Computed values

| Formula | Case | Theory | Remark | Result |
|---|---|---|---|---|
| Mg/Ti co-doped zinc-blende GaN (25% Mg and 25% Ti, as fractions of cation sites) | stress-free, Ga24Mg12Ti12N48 SQS supercell, one configuration | DFT (LDA) | not checked against measurements | total energy difference with respect to the wurtzite phase 48.6 meV per formula unit |
| silanol-terminated SiO2 (α-cristobalite, (101) face) with 4.9 single ≡Si–OH sites per nm² | Ru atom (in C7H11Ru; bonded to 5 C, and to 2 O of the surface) of the adsorbed product of the step O-H* + Ru(EtCp)(dmpd) → O-Ru(dmpd)* + EtCpH (dmpd = 2,4-dimethylpentadienyl), 0.61 nm⁻² coverage | PBEsol ΔSCF on r2SCAN+rVV10 geometries | not checked against measurements; the product may have lower forms; less sure for a transition metal in a compound | core-level Ru 3d5/2 binding-energy shift (relative to Ru bonded to 10 C in gaseous Ru(EtCp)(dmpd)) 0.82 eV |